Calculated properties

Task: estimate the harmonic transition-state theory on RPBE//rev-vdW-DF2 result for the reaction Ir(MeCp)(cod)* + O* → Ir(MeCp)* + cyclo[CH(O)CH2CH2CHCHCH2CH2CH]* on Ir(111) precovered with 7.4 O per nm² (1.61 nm² cell, cod: 1,5-cyclooctadiene) (remark: includes a transfer of charge that depends on the cell, and is probably overstated; DFT didn't follow the whole path; may be too fast, as any rise to the separated fragments isn't counted).
Answer: log10 of the forward rate constant in s⁻¹ at 200 °C, per site at unit coverages -12.4, log10 of the forward rate constant in s⁻¹ at 300 °C, per site at unit coverages -7.8 and log10 of the forward rate constant in s⁻¹ at 400 °C, per site at unit coverages -4.6

Q: What does harmonic transition-state theory on r2SCAN+rVV10//rev-vdW-DF2 give for the dissociation of adsorbed RhCl3 into adsorbed RhCl2 and Cl on NH-precovered Rh(111) (7.9 NH per nm²) (1.01 nm² cell) (remark: the same calculation in rev-vdW-DF2 missed its lab check on clean surfaces' barriers; the layer rearranges into a higher form than its reference, and a lower one may exist; the slab's lower magnetic state isn't used; may be too fast, as any rise to the separated fragments isn't counted)?
A: The log10 of the forward rate coefficient in s⁻¹ at 200 °C is 9.2, the log10 of the forward rate coefficient in s⁻¹ at 300 °C is 9.8, the log10 of the forward rate coefficient in s⁻¹ at 400 °C is 10.3 and the common logarithm of the reaction probability per surface collision from the gas phase at 300 °C, layer blocking not included is 0.0.

Q: What does harmonic transition-state theory on r2SCAN+rVV10//rev-vdW-DF2 give for the reaction Mo((CH3)3CN)2(N(CH3)2)2* → Mo((CH3)3CN)2(CH3NCH2)(N(CH3)2)* + H* on Mo(321) precovered with 16.2 B per nm² (1.67 nm² cell) (remark: the same calculation in rev-vdW-DF2 missed its lab check on clean surfaces' barriers; an adsorbed state may be short-lived; the barrier may be far too high, as the path may not begin at the reactant's lowest pose; only an estimate, as no saddle converged; may be too fast, as any rise to the separated fragments isn't counted)?
A: The log10 of the forward rate coefficient in s⁻¹ at 200 °C is -2.7, the log10 of the forward rate coefficient in s⁻¹ at 300 °C is 0.1 and the log10 of the forward rate coefficient in s⁻¹ at 400 °C is 2.1.

Q: What does harmonic transition-state theory on optB88-vdW//rev-vdW-DF2 give for the reaction Ru(chd)* → Ru(cyclo[CH2CHCHCHCHCH])* + H* on Ru(10-15) precovered with 13.3 O per nm² (1.35 nm² cell, chd: 1,3-cyclohexadiene) (remark: the same calculation in rev-vdW-DF2 missed its lab check on clean surfaces' barriers; the layer rearranges into a higher form than its reference, and a lower one may exist; the barrier may be too high, as the path starts above the reactants' lowest state; the search may have missed a lower arrangement of the layer; the barrier may be too low, as DFT didn't follow the whole path)?
A: The log10 of the forward rate coefficient in s⁻¹ at 200 °C is 4.8, the log10 of the forward rate coefficient in s⁻¹ at 300 °C is 6.3, the log10 of the forward rate coefficient in s⁻¹ at 400 °C is 7.4 and the log10 of the site-normalized backward rate constant in s⁻¹ at unit coverages, 300 °C is 12.2.